First-principles data

Task: estimate the PBEsol on HSE06 geometries result for a pair made of a zirconium-for-hafnium substitution and the oxygen vacancy in HfO2 [Pca21] (charge -1, spin 1/2, on the O site with 4 Hf at a mean 2.18 Å, about C1 symmetry, nucleus: Hf with 6 O at 2.05 to 2.22 Å, 3.22 Å from the atom with the most spin) (remark: hardly checked against measurements for such a metal; the electron may be partly the host's own; the orbital term is left out, and may be large; the isotropic part lacks core polarization).
Answer: isotropic hyperfine coupling constant of ¹⁷⁷Hf 11.1 MHz and dipolar ¹⁷⁷Hf hyperfine coupling constant T (A∥ = a_iso + 2T) 4.79 MHz

Task: estimate the HSE06 hybrid DFT result for a pair made of a carbon-for-oxygen substitution and a titanium-for-hafnium substitution in HfZrO4 [Pc] (polar orthorhombic phase, Hf and Zr in alternate (001) planes, charge +1, spin 1/2, on the O site with 2 Hf and 1 Zr at a mean 2.11 Å, about C1 symmetry, nucleus: Hf with 6 O at 2.10 to 2.29 Å and 1 C at 2.29 Å, 2.29 Å from the atom with the most spin) (remark: hardly checked against measurements for such a metal; this charge is never the stable one; the isotropic part lacks core polarization).
Answer: isotropic hyperfine coupling constant of ¹⁷⁷Hf 57.9 MHz and dipolar ¹⁷⁷Hf hyperfine coupling constant T (A∥ = a_iso + 2T) 8.28 MHz